DFT results

Q: What does r2SCAN+rVV10 give for the band of the bend of OH bonded to La (one mode per cell) at the reacting site before the step La-O-H* + Hf(NMe2)4 → La-O-Hf(NMe2)3* + HNMe2 (earlier: LaCp3 binds at O-H and loses Cp as CpH, then H2O replaces the grafted group's Cp with OH, releasing CpH (twice)) on hydroxylated α-cristobalite SiO₂(101) (single silanols, 4.9 OH/nm²) (cell covering 1.6 square nanometres) (remark: other bonds also changed, which the equation doesn't show; less sure, as it couples to atoms that were held)?
A: The contrib. of named motion to band is 67 %.